Calculated properties

[LDA+U] monoclinic Fe2K2O5Rb4 (space group Cm, no. 8), indium replacing iron (In_Fe) (site 1 of 2), 1-in-4 replacement: net μ_spin per cell = 5 μB, largest atomic spin magnetic moment = 3.858 μB
[rVV10] SnGeO3 (space group P21/c), Sb substituting for Ge, 1 in 8 (remark: doubtful): net μ_spin per cell = 0.320 μB, largest atomic spin magnetic moment = 0.048 μB
[DFT-PBEsol] rhombohedral As6Ga5In2Sb (space group R3m, no. 160), neutral gallium-on-arsenic antisite defect (Ga_As) (site 4 of 6), 42-atom simulation cell (remark: doubtful: it relaxed to a cell whose proportions differ from the given one's by over 8%): net μ_spin per cell = 0.153 μB, largest atomic spin magnetic moment = 0.017 μB
[DFT-PBEsol] γ-tellurium(IV) oxide, bromine replacing oxygen (Br_O) (next to 1 Te), 1-in-16 replacement: net μ_spin per cell = 0.999 μB, largest atomic spin magnetic moment = 0.337 μB